r2SCAN with HSE06's shift gives melt-quenched amorphous SiBON (30.6 at.% Si, 7.2 at.% B, 43 at.% O and 19.3 at.% N) (remark: a learned potential made the glass) a calculated Tauc band gap of 6.040 eV and a n (λ = 633 nm) of 1.636. HSE06 predicts that melt-quenched amorphous SiTaON (30.2 at.% Si, 5.3 at.% Ta, 45.8 at.% O and 18.7 at.% N) (remark: a learned potential made the glass) has a calculated gap with tail states of 3.830 eV. r2SCAN gives amorphous Ta66Zn34 oxide (remark: a learned potential made the glass) an ε(0) of 17.314. r2SCAN with HSE06's shift predicts that amorphous Ge36P11Se53 (remark: a learned potential made the glass; this method failed a lab check: Tauc gap, between like materials) has a calculated Tauc band gap of 1.201 eV. r2SCAN+rVV10 gives amorphous In59Sn41 oxide (remark: a learned potential made the glass) an average Born dynamical charge of indium of 3.34 e, an average Born dynamical charge of oxygen of -2.12 e and an average Born dynamical charge of tin of 4.01 e. r2SCAN+rVV10 predicts that melt-quenched amorphous silicon boron oxide (Si0.87B0.13O1.935) (remark: a learned potential made the glass; the cells have voids) has a longitudinal sound velocity of 5.69 km/s and a transverse sound velocity of 3.41 km/s. r2SCAN+rVV10 gives amorphous In88Ga6Si6 oxide (remark: a learned potential made the glass; this method failed its lab check; its conductivities tend to be low) a κAF(100 K) of 0.438 W/m·K, a κAF(150 K) of 0.570 W/m·K, a κAF(200 K) of 0.660 W/m·K, a κAF(250 K) of 0.721 W/m·K, a κAF(400 K) of 0.812 W/m·K and a κAF(500 K) of 0.838 W/m·K. r2SCAN+rVV10 predicts that melt-quenched amorphous Si17.7O58.9Pb23.4 (remark: a learned potential made the glass) has a harmonic heat capacity at 100 K of 0.155 J/g·K, a harmonic heat capacity at 150 K of 0.203 J/g·K, a harmonic heat capacity at 200 K of 0.239 J/g·K, a harmonic heat capacity at 250 K of 0.267 J/g·K, a harmonic heat capacity at 300 K of 0.290 J/g·K and a harmonic heat capacity at 400 K of 0.323 J/g·K.